## clean Ru(0001) surface, reaction IMe → C5H7N2* + H* (by C-H scission; IMe = 1,3-dimethylimidazol-2-ylidene), 1.01 nm² cell, gas at 10 Pa
transition-state theory on r2SCAN+rVV10 results
remark: this method missed its lab check on sticking probabilities; assumes that the H is carried off
log10 of the net turnover frequency in s⁻¹ at 150 °C, neglecting competing reactions: 4.4
log10 of the net turnover frequency in s⁻¹ at 250 °C, neglecting competing reactions: 4.4
log10 of the net turnover frequency in s⁻¹ at 350 °C, neglecting competing reactions: 4.3
log10 of the net turnover frequency in s⁻¹ at 450 °C, neglecting competing reactions: 4.3

## single Mo adatom on Ir-substituted Ta(110) (Ir in 1/4 of the top layer)
r2SCAN+rVV10 results
remark: the added element's arrangement is assumed
ΔE$_{ex}$ (exchange with a surface atom): -0.005 eV

## H$_2$O on a β-Si$_3$N$_4$(0001) substrate with NH$_2$ and NH areal densities of 6.0 and 6.0 nm⁻², respectively, coverage 0.67 per nm², intact
RPA@PBEsol//r2SCAN+rVV10 results
remark: not checked against measurements
E$_{slab}$+ads − E$_{slab}$ − E$_{ads}$,free: -0.35 eV

## gaseous triisopropoxyborane (B(OiPr)3), C atom (bonded to 3 H and C; one of 6 alike), isolated molecule
HSE06 ΔSCF on r2SCAN+rVV10 geometries results
C 1s BE (vs. E$_{vac}$, one-point calibration to experiment): 290.31 eV
E$_B$(C 1s) − E$_B$(C 1s of C bonded to 4 H in gas-phase CH$_4$): -0.53 eV

## aqueous cleavage of the Si-C bond of SiF-CH2 at a corner of the cage Si4(CH2)6, whose other corners bear H (a cluster model of SiC) by HF2⁻, 3 further explicit waters, etchant at 1 mol/L, associative path
ωB97M-V/SMD//B3LYP-D4 results
remark: this method missed its lab check
G(reactant complex) − G(separated reactants) at 25 °C: 29.7 kJ mol⁻¹
Gibbs energy of activation Δ‡G for TS1 measured from the isolated reactants (formation of the Si-F bond, 25 °C): 101.5 kJ mol⁻¹
Gibbs free energy change for forming the intermediate adduct from the separated reactants at 25 °C: 97.2 kJ mol⁻¹
Gibbs energy of the Si–C cleavage/H-transfer transition state (TS2) at 25 °C measured from the reactants at infinite separation: 159.0 kJ mol⁻¹
ΔG of the product complex vs. separated reactants (25 °C): -41.7 kJ mol⁻¹

## N at the Σ27(115)[1$\bar{1}$0] STGB in fcc Cu, one solute atom per 1.00 nm²
PBEsol results
remark: only its sign in r2SCAN was checked against measurements
Rice-Wang strengthening energy per solute atom (positive = strengthening, negative = embrittling), solute in its most stable site on either fracture surface: -1.01 eV

## gas-phase ion-pair formation e⁻ + nOctSH → CH3CH2CH2CH2CH2CH2CH2CH2⁺ (rearranged) + SH⁻ + e⁻, parent molecule: 1-octanethiol
r2SCAN-D4//ωB97X-D3(BJ) results
remark: not checked against measurements
thermochemical reaction threshold ΔE(0 K): 7.55 eV

## 5-layer MoS$_2$ with AbA CaC AbA CaC AbA stacking, sites lettered from the bottom, anions in capitals
LDA results
remark: not checked against measurements
interlayer distance between the facing atomic planes of layers 1 and 2 from the bottom: 2.892 angstrom
interlayer distance between the facing atomic planes of layers 2 and 3 from the bottom: 2.900 angstrom
interlayer distance between the facing atomic planes of layers 3 and 4 from the bottom: 2.900 angstrom
interlayer distance between the facing atomic planes of layers 4 and 5 from the bottom: 2.892 angstrom

## a 3-atom Cu cluster on Si(100)-(2×1), with one F on each dimer atom, lowest form found, including any reaction with the surface
r2SCAN+rVV10 results
remark: this method missed its lab check; an atom lies within the surface; includes the cost of raising sunken adatoms to the surface; it reacts with the surface, and a lower structure may well be missing
per-atom dissociation energy of the supported cluster into isolated adatoms: 0.51 eV

## (110) surface of niobium carrying 3.3 Cl per nm² on the terrace, etch step *NbOCl + *Cl → NbOCl2(g) (the Nb is an adatom, and takes Cl from the terrace), 1.23 nm² cell
transition-state theory on r2SCAN+rVV10 results
remark: not checked against measurements; the products lie above the transition state
lg(k/s⁻¹) for passage over the barrier at 25 °C: 3.4
lg(k/s⁻¹) for passage over the barrier at 250 °C: 7.5
lg(k/s⁻¹) for passage over the barrier at 600 °C: 9.7

## CH3CHCHC(CH3)O adsorbed on Co/Si-terminated CoSi(100)
optB88-vdW//rev-vdW-DF2 results
remark: the same calculation in rev-vdW-DF2 missed its lab check on binding energies
Gibbs free energy change on adsorption (harmonic) at 200 °C and 10 Pa: -0.71 eV
Gibbs free energy change on adsorption (harmonic) at 300 °C and 10 Pa: -0.40 eV
Gibbs free energy change on adsorption (harmonic) at 400 °C and 10 Pa: -0.10 eV

## gas-phase ion-pair formation e⁻ + Sn(CH2tBu)Cl3 → SnCl3⁻ + CH2tBu⁺ (rearranged) + e⁻
B2GP-PLYP-D3(BJ)//ωB97X-D3(BJ) results
remark: not checked against measurements
thermochemical reaction threshold ΔE(0 K): 5.23 eV